First-principles data

r2SCAN with HSE06's shift run on amorphous Al38Ge37Ti25 oxide (remark: a learned potential made the glass) finished: computed Tauc gap = 4.354 eV, refractive index at 633 nm = 1.856
r²SCAN run on amorphous Si56Ca44 oxynitride with 37% N (remark: a learned potential made the glass) finished: static dielectric constant = 10.642
r²SCAN run on a-Ta51Ti49 (remark: a learned potential made the glass; some cells are partly ordered; this method failed its lab check) finished: total thermal conductivity at 300 K = 5.39 W/(m K), electronic thermal conductivity at 300 K = 4.91 W/(m K), vibrational thermal conductivity at 300 K = 0.48 W/(m K)
r2SCAN+rVV10 run on glassy As24Ge32Te44 (remark: a learned potential made the glass; this method failed its lab check; its conductivities tend to be low) finished: Allen-Feldman thermal conductivity (100 K) = 0.139 W/(m K), Allen-Feldman thermal conductivity (150 K) = 0.145 W/(m K), Allen-Feldman thermal conductivity (200 K) = 0.148 W/(m K), Allen-Feldman thermal conductivity (250 K) = 0.149 W/(m K), Allen-Feldman thermal conductivity (400 K) = 0.151 W/(m K), Allen-Feldman thermal conductivity (500 K) = 0.151 W/(m K)